DFT results

- Ca4Sn3As5 (space group Cm, no. 8): r2SCAN+SOC density of states within about 0.4 eV of the Fermi level 0.345 states/eV per atom